Computed values

compound & system & theory & remark & ¹⁷O quadrupole coupling C_Q (eQV_zz/h) [MHz] \\
\hline
amorphous Ga-Zn-O with Ga:Zn = 1:1 & O atom (bonded to 1 Ga and 3 Zn; 3.51 Å from the defect) at interstitial H (charge +1; as a hydroxyl; nearest metals Ga at 2.3 Å, Zn at 2.3 Å, Ga at 2.4 Å, Ga at 2.6 Å and Zn at 2.8 Å) & LAK on r2SCAN geometries & such values missed their lab check; a learned potential made the glass & 2.82 \\